Computed values

PBE0@PBE predicts that BaSrHf2O6 [P4/mmm] (-0.8% biaxial strain in the (110) plane) has a calculated energy gap of 6.18 eV.

PET-OMAD-S (machine-learned potential) gives IrPtSi2 [Pmn2_1] (+0.5% uniaxial deformation along [100]) an energy relative to the unstrained structure of 0.145 meV atom⁻¹ and a σ (uniaxial, tension positive) of 0.651 GPa.